Computed values

A (112) slab of zirconium monotelluride (space group I4_1md) was studied in r²SCAN+rVV10, where its γ_surf equals 1.31 J/m^2.

Within r²SCAN+U, the (12-32) surface of LaCuO3 (space group R-3c) is found to have a γ_surf of 1.36 J/m^2.

Within DFT (LDA), a (0001) slab of LaPt3Au2 (space group R3m) is found to have a γ_surf of 1.49 J/m^2.

A (101) slab of BiAsSe (space group Pnma) was studied in r²SCAN+rVV10, where its γ_surf equals 0.44 J/m^2.

The (001) surface of NaY5W12O32 (space group P2/m) was studied in DFT-r2SCAN, where its γ_surf equals 0.87 J/m^2.

Within DFT-r2SCAN, a (001) slab of HfTaNb4Ge6Sb5Te (space group P4mm) is found to have a γ_surf of 0.27 J/m^2.

Within DFT-r2SCAN, a (101) slab of vanadium diarsenide (space group I4/mcm) is found to have a γ_surf of 0.95 J/m^2.

Within DFT-r2SCAN, a (01-15) slab of SmMoN3 (space group R3c) (remark: may be polar) is found to have a γ_surf of 1.55 J/m^2.

Within DFT-r2SCAN, the (001) surface of Pd2GeIrTe2 (space group Pnma) is found to have a γ_surf of 0.39 J/m^2.

Within DFT-r2SCAN, the (111) surface of Ta2Nb3Re5 (space group P4/mmm) is found to have a γ_surf of 3.44 J/m^2.

Within DFT-r2SCAN, a (0001) slab of Hf2Zr2C3Bi2 (space group P-3m1) is found to have a γ_surf of 0.05 J/m^2.

The (211) surface of CaCoGe3 (space group Pm-3n) (no spin) was studied in DFT-r2SCAN, where its γ_surf equals 1.04 J/m^2.

A (10-12) slab of Li3BiZn2O6 (space group P3_112) was studied in r²SCAN+rVV10, where its γ_surf equals 1.13 J/m^2.

Within DFT-r2SCAN, a (110) slab of V9Mn8Fe2 (space group I4/mmm) is found to have a γ_surf of 2.30 J/m^2.

Within DFT-r2SCAN, the (110) surface of Ru2NbAl (space group Fm-3m) is found to have a γ_surf of 2.79 J/m^2.

Within r²SCAN+rVV10, the (11-21) surface of AgSb2Se6 (space group P-31m) (remark: perhaps lowered by a distortion) is found to have a γ_surf of 0.35 J/m^2.

A (210) slab of Li3NbSe4 (space group Pna2_1) was studied in r²SCAN+rVV10, where its γ_surf equals 0.32 J/m^2.

A (100) slab of Cu2SiTe3 (space group Cmc2_1) was studied in DFT-r2SCAN, where its γ_surf equals 0.25 J/m^2.

Within DFT-r2SCAN, a (012) slab of ordered Mg0.5Zn0.5O (space group Pmmn) is found to have a γ_surf of 0.95 J/m^2.

The (21-31) surface of Ba3Ca4H12BrCl (space group P-6) was studied in DFT-r2SCAN, where its γ_surf equals 0.49 J/m^2.

A (100) slab of BaCaSiO4 (space group Pnma) was studied in DFT-r2SCAN, where its γ_surf equals 0.81 J/m^2.

Within DFT-r2SCAN, a (0001) slab of Ti2Ta3Hg2C4 (space group P-3m1) is found to have a γ_surf of 0.89 J/m^2.

A (010) slab of bismuth trisulfide (space group P2_1/c) was studied in r²SCAN+rVV10, where its γ_surf equals 0.24 J/m^2.

Within DFT-r2SCAN, the (21-32) surface of RbCuAu4 (space group P-6m2) is found to have a γ_surf of 0.74 J/m^2.